Computed values

| Compound | Space group | Functional | (ρλ)_max (worst transport axis) [×10⁻¹⁶ Ω m²] |
|---|---|---|---|
| La2Ir3Ga5 | Ibam | DFT (r2SCAN) | 40.0 |
| SrYAuSi3 | Fmmm | DFT (r2SCAN) | 31.1 |
| BaPd2Cu3 | P6/mmm | DFT (r2SCAN) | 16.5 |
| LaRh2Al2 | I4/mmm | DFT (r2SCAN) | 18.2 |